Simulation summary

Ag1 B1 F5 O2 P1 in No. 1 was studied in r²SCAN, where its formation energy per atom equals -2.46 eV atom⁻¹.

Within r²SCAN+rVV10, Na4 S4 Ti1 in No. 137 (spin-unpolarized) is found to have a formation energy per atom of -1.45 eV atom⁻¹.

Within r²SCAN, ScRuSi in Pnma is found to have a formation energy per atom of -0.94 eV atom⁻¹.

Within r²SCAN, Co1 F1 O3 Sr2 in No. 129 is found to have a formation energy per atom of -2.67 eV atom⁻¹.

Within r²SCAN, LiBF4 in P3121 is found to have a formation energy per atom of -3.17 eV atom⁻¹. Experimentally, it has a formation enthalpy of -1876 kJ/mol (298 K).

SiB2O5 in C2 was studied in PBE, where its formation energy per atom equals -2.52 eV atom⁻¹.

Lu1 Ni2 Zr1 in No. 38 was studied in r²SCAN, where its formation energy per atom equals -0.43 eV atom⁻¹.

Ba1 O13 S4 in No. 15 was studied in r²SCAN, where its formation energy per atom equals -1.61 eV atom⁻¹.

Ge1 S4 Sr1 Tl2 in No. 9 (spin-unpolarized) was studied in r²SCAN+rVV10, where its formation energy per atom equals -0.95 eV atom⁻¹.

Na6BeO4 in P63mc was studied in r²SCAN, where its formation energy per atom equals -1.66 eV atom⁻¹.

Within r²SCAN, KNbF₆ (potassium hexafluoroniobate) in No. 225 is found to have a formation energy per atom of -3.39 eV atom⁻¹.

Within PBE, UFe2P2 in I4/mmm is found to have a formation energy per atom of -0.82 eV atom⁻¹.